DFT-r2SCAN run on zincblende Si0.5Ge0.5, H interstitial complexed with an O interstitial, an ordered alloy, charge +1, C1 symmetry, local vibrational mode: the 5th highest of 5 found about its light atoms, in a phonon gap (remark: its lab check passed, but had no case like this; further local modes may be missing) finished: isotope shift of the harmonic wavenumber (D in place of the defect's H) = -2.8 cm-1, harmonic H/D wavenumber ratio (D in place of the defect's H) = 1.011, isotope shift of the harmonic wavenumber (¹⁸O in place of ¹⁶O at the defect's O) = -5.2 cm-1
r2SCAN on r2SCAN+rVV10 geometries run on bare RuAl (110) substrate, W atom (bonded to 6 Cl) of intact adsorbed WCl6, surface coverage 1.00 nm⁻² (remark: at best metastable, as a reacted form is lower) finished: Bader charge of W (ground state) = 2.11 e, Bader charge of W (with the core hole, counting its charge) = 1.66 e, adsorbate's gain of Bader electrons with the core hole (which overstates the charge transfer) = 1.16
ωB97M-V//ωB97X-D3(BJ) run on gaseous P(O)H2, name: dihydridooxophosphorus finished: change in the cation's energy on relaxing from the neutral's geometry = -0.88 eV, change in the anion's energy on relaxing from the neutral's geometry = -0.44 eV
r2SCAN+rVV10 run on one Nb atom on free-standing monolayer 1H-MoSe2 with two neighbouring empty Se columns, where it lands finished: Bader charge of Nb = 0.98 e, Hirshfeld moment of Nb = 0.06 μB, net spin moment = 1 μB, shortest Nb-Mo distance = 2.49 Å, shortest Nb-Se distance = 2.63 Å
PBE0-D3(BJ)//ωB97X-D3(BJ) run on gaseous Sn(OH)(OiPr), name: hydroxo(isopropoxo)tin (remark: not checked against measurements) finished: vertical ionization energy = 9.17 eV, adiabatic ionization energy = 8.65 eV, vertical electron affinity = 0.44 eV, adiabatic electron affinity = 0.67 eV, anion vertical detachment energy = 1.02 eV
r2SCAN+rVV10 run on As(NMe2)3 adsorbed on hydroxylated α-Al2O3(0001), with 15.3 bridging OH per nm², coverage 0.73 per nm², intact (remark: not checked against measurements) finished: adsorption energy (negative if bound) = -0.85 eV
collision-limit rate theory on r2SCAN-D4//ωB97X-D3(BJ) run on gas-phase formation of Hf(CH3)F3 and Al(CH3)2F from HfF4 and Al(CH3)3 via ligand exchange (remark: not checked against measurements; no saddle was found, and the real rate may be far lower; the pair may be trapped as a complex) finished: log10 of an upper bound on the rate constant in cm³ molecule⁻¹ s⁻¹ (100 °C, high-pressure limit) = -10.3, log10 of an upper bound on the rate constant in cm³ molecule⁻¹ s⁻¹ (200 °C, high-pressure limit) = -9.9, log10 of an upper bound on the rate constant in cm³ molecule⁻¹ s⁻¹ (300 °C, high-pressure limit) = -9.7, log10 of an upper bound on the rate constant in cm³ molecule⁻¹ s⁻¹ (400 °C, high-pressure limit) = -9.6
B3LYP-D4/C-PCM run on second intermediate in the aqueous cleavage of the Ge-O bond of Ge(OGeH3)(OH)2-OGeH3 (a cluster model of GeO2) by water, 3 further explicit waters, in pure water, associative path; at this point: adduct finished: Ge-O distance (bond to the leaving group) = 1.837 Å
DFT-r2SCAN run on AlTi (#123), L10 structure, in tension along [001], other stresses relaxed (remark: this method missed its lab check; in r2SCAN an instability sets in before the peak) finished: ideal tensile strength (first peak of the true stress) = 31.0 GPa, ratio of the ideal strength to the Young's modulus = 0.238
rev-vdW-DF2 run on a layer of atomic H on the Rh(111) surface, 14.2 H atoms/nm² (remark: this method missed its lab check on pure metals) finished: mean adsorption energy per H atom (H taken from gaseous ½ H2, negative if exothermic) = -0.49 eV
DFT-HSE06 run on nitrided SiO2/Si(110), O atom (bonded to 2 Si at 1.61 to 1.64 Å with an angle of 161°; 3.1 Å from the defect's centre; 0.7 Å into the amorphous SiO2 from the interface) at a Si dangling bond (backed by three Si, a centre of the Pb family) (charge 0; spin moment 1 μB; 0.8 Å into the Si from the interface) in a stack (remark: one small model of the interface) finished: intrinsic-atomic-orbital (IAO) charge of O (ground state) = -0.90 e
HSE06 on r2SCAN+rVV10 geometries run on calcium- and zirconium-codoped wurtzite AlN, with 8.33% and 8.33% of cation sites occupied, respectively, fully relaxed Al40Ca4Zr4N48 supercell, one special quasi-random structure (remark: this method missed its lab check) finished: computed band gap (counting any defect levels) = 3.46 eV